At the HSE06+D3 level, Hf2TiS5Se (Cm, No. 8) shows an average spacing between neighboring layers of 6.021 Å.

According to HSE06+D3, Ge2PtSe2Te2 (C2/m) has an average spacing between neighboring layers of 8.338 Å.

According to r²SCAN+D3(BJ), W2S3Te (C2/m, No. 12) has an average spacing between neighboring layers of 6.511 Å.

According to r²SCAN+rVV10, SnPO3F (P21/c, No. 14) has an average spacing between neighboring layers of 6.221 Å.

According to r²SCAN+D3(BJ), SbNbSe4 (C2/m) has an average spacing between neighboring layers of 6.157 Å.

According to HSE06+D3, RhClI2 (C2/m) has an average spacing between neighboring layers of 6.557 Å.

At the r²SCAN+rVV10 level, WO2F2 (Cc, No. 9) shows an average spacing between neighboring layers of 4.143 Å.

According to r²SCAN+D3(BJ), HfZr2TiTe8 (P2/m, No. 10) has an average spacing between neighboring layers of 6.709 Å.